DFT results

| Formula | Symmetry | Functional | Result |
|---|---|---|---|
| KNa2InCl4 | P2/m | hybrid DFT (HSE06) | calculated direct gap E_g^dir 3.84 eV; calculated SOC-corrected band gap 3.61 eV |
| CmHSe | P-6m2 | DFT (r2SCAN) | net magnetisation 0.00 μB per formula unit |
| SnV2(P2O7)2 | #1 | r2SCAN+U | energy above the convex hull 0.0 meV/atom; theoretical density 3.60 g/cm^3; E_form (SOC) -2.433 eV atom⁻¹ |
| SrMo4O12 | #229 | r2SCAN+U | shortest Mo–O distance 1.92 angstrom; shortest Sr–O distance 2.67 angstrom |
| PrRuSi2 | #11 | DFT (r2SCAN) | absorption cross section per unit volume of a small sphere in water from 400 to 700 nm 13 μm²/μm³; absorption cross section per unit volume of a small sphere in water from 700 to 1350 nm 6.8 μm²/μm³ |
| Pr5Sn4 | #62 | DFT (r2SCAN) | net spin magnetic moment with spin-orbit coupling, excluding 4f moments 0.64 μB per formula unit |
| Cs2ZrAs2O6 | #164 | DFT (r2SCAN) | average Bader charge of Cs 0.86 e; average Bader charge of Zr 2.71 e; average Bader charge of As 1.69 e; average Bader charge of O -1.30 e |
| GeVS2 | #194 | DFT (r2SCAN) | main component V_zz of the EFG tensor at Ge 6.21 ×10²¹ V/m²; η_Q(Ge) 0.00; magnitude of the Ge quadrupole coupling constant 29.4 MHz; highest ν_NQR(Ge) 4.90 MHz; main component V_zz of the EFG tensor at V -3.44 ×10²¹ V/m²; η_Q(V) 0.00 |
| HfTa2 | #194 | DFT (r2SCAN) | interband contribution to ε_2 at 3 eV 23; interband contribution to ε_2 at 5 eV 7.8 |
| MnOSe | #62 | r2SCAN+rVV10 | average Bader charge of Mn 1.53 e; average Bader charge of O -1.08 e; average Bader charge of Se -0.45 e |
| BiCuSe3 | #12 | r2SCAN+rVV10 | absorption cross section per unit volume of a small sphere in water from 400 to 700 nm 13 μm²/μm³; absorption cross section per unit volume of a small sphere in water from 700 to 1350 nm 4.6 μm²/μm³ |
| K3NaRu2O8 | C2/c | hybrid DFT (HSE06) | magnitude of the largest Ru magnetic moment within atomic spheres 0.82 Bohr magnetons; magnitude of the largest O magnetic moment within atomic spheres 0.20 Bohr magnetons |
| Na2TlRhCl6 | #146 | r2SCAN+rVV10 | shortest Rh–Cl distance 2.35 angstrom; shortest Na–Cl distance 2.72 angstrom; shortest Tl–Cl distance 2.98 angstrom |
| CaCo2PtSi2 | #74 | DFT (r2SCAN) | magnitude of the Co quadrupole coupling constant 39.0 MHz; highest ν_NQR(Co) 8.30 MHz; main component V_zz of the EFG tensor at Si -2.95 ×10²¹ V/m²; η_Q(Si) 0.91 |
| Zr3RhAu2Zn3 | #189 | DFT (r2SCAN) | real part of the dielectric constant at a wavelength of 633 nm 8.5; imaginary part of the dielectric constant at a wavelength of 633 nm 22 |
| La2Pt6GeB | I4mm | DFT (r2SCAN) | bulk elastic modulus 153 GPa |